When the (100) surface of In2Al3P2As3 [C2] (18.2 Å film) is calculated with HISS, the ionization potential is 5.22 eV.
We ran DFT-LDA on InGaP2 [P4/mmm, no. 123] (remark: doubtful: it includes the strain energy of another functional's geometry) and found that its energy of mixing from InP and GaP in the Fm-3m structure is 50.69 meV/atom.
When BaPdAgZn [R3m, no. 160] is calculated with r²SCAN+D3(BJ)-ATM, the density of states within about 0.4 eV of the Fermi level is 0.375 states/eV per atom.
When Ni replacing Al (Ni_{Al}) (site 1 of 2) in Ga3AlP4 [P3m1, no. 156] (1 out of 6) is calculated with r2SCAN meta-GGA, the lattice constant a is 3.839 Å, the lattice constant c is 25.32 Å, the mean distance from the doped site to its 4 nearest neighbours is 2.267 Å and the change in volume per atom is -0.708 %.
We ran r2SCAN meta-GGA on a neutral Al vacancy (site 4 of 5) in Ca2AgAl7 [P4mm] (40-atom cell, from the pure elements) and found that its formation energy is 1.52 eV.
We ran HSE06 hybrid DFT on a neutral Mo vacancy (V_{Mo}) (next to 6 Nb and 2 Ta) in TaNb3Mo4 [Pmmm, no. 47] (simulation box of 32 atoms) and found that its density of states within about 0.4 eV of the Fermi level is 0.658 states/eV per atom.
We ran PET-OMAD-S (machine-learned potential) on SrCuBi(11-20) [P-6m2, no. 187] (4.5 Å thin film) and found that its surface energy is 0.68 J/m².
We ran r2SCAN meta-GGA on Au replacing Co (Au_{Co}) in Mn2CoAl [F-43m, no. 216] (1 out of 8) and found that its net spin moment of the cell is 66 μB and its largest spin moment on one atom is 3.794 μB.
We ran GGA-PBEsol on Zr replacing Ta (Zr_{Ta}) in TiTaMo2 [P4/mmm, no. 123] (1 out of 8) and found that its substitution energy is 0.65 eV.
We ran HSE06 hybrid DFT on AcZnAsO(101) [P4/nmm, no. 129] (11.3 Å thin film) and found that its surface energy is 0.77 J/m².
We ran DFT-LDA on the (100) surface of Sr3Cr2O8 [C2] (4.3 Å film) and found that its work function is 2.41 eV.
When Al replacing Ge (Al_{Ge}) in MnGaGe [P4/nmm, no. 129] (1 out of 8) is calculated with r²SCAN+rVV10 (remark: doubtful: it includes the strain energy of another functional's geometry), the substitution energy is -0.16 eV.
We ran GGA-PBEsol on Lu substituting for Y in fergusonite YNbO4 [C2/c] (1 in 4) and found that its substitution energy is 0.34 eV.
We ran r2SCAN meta-GGA on Sr replacing Ba (Sr_{Ba}) in BaGa4 [I4/mmm, no. 139] (1 out of 5) and found that its substitution energy is 0.18 eV.
When HgZn2O3(010) [Fdd2, no. 43] (10.2 Å thin film) is calculated with r2SCAN meta-GGA, the electron affinity is 5.04 eV.
We ran HSE12s on Li2CaI4(110) [C2/m, no. 12] (4.3 Å thin film) and found that its ionization potential is 7.11 eV.
We ran GGA-PBEsol on Pd replacing Ni (Pd_{Ni}) in SrNiCu2Ga4 [R-3m, no. 166] (1 out of 4) and found that its density of states within about 0.4 eV of the Fermi level is 0.360 states/eV per atom.
When Co4Ni(010) [Immm, no. 71] (3.5 Å thin film) is calculated with PBEsol+SOC, the work function is 4.82 eV.
We ran GGA-PBEsol on a neutral Ge vacancy (V_{Ge}) (4-fold site) in IrGe2 [C2/m, no. 12] (simulation box of 36 atoms) and found that its density of states within about 0.4 eV of the Fermi level is 0.415 states/eV per atom.
When Ti6Co5Cu [Immm, no. 71] is calculated with MACE-MPA-0 (machine-learned potential), the lowest optical phonon at the zone centre (negative if imaginary) is 35.99 cm⁻¹.
We ran r2SCAN meta-GGA on Mg5Sc4(101) [I4/mmm, no. 139] (8.4 Å thin film) and found that its mean distance to the nearest neighbour is 3.090 Å, its distance between the film's outermost nuclei is 6.864 Å and its shortest distance between two atoms is 3.069 Å.
We ran BLYP on Ir replacing Co (Ir_{Co}) in TiCo4Pt [F-43m, no. 216] (1 out of 16) (remark: doubtful: it includes the strain energy of another functional's geometry) and found that its substitution energy is 0.07 eV.
When P replacing Si (P_{Si}) (site 3 of 5) in Ge3Si5 [P2/m, no. 10] (1 out of 20) is calculated with r²SCAN+SOC, the substitution energy is 0.40 eV.
We ran GGA-PBEsol on CaLaNi4Ge2(11-20) [P-6m2, no. 187] (8.1 Å thin film) (remark: doubtful) and found that its density of states within about 0.2 eV of the Fermi level is 0.788 states/eV per atom.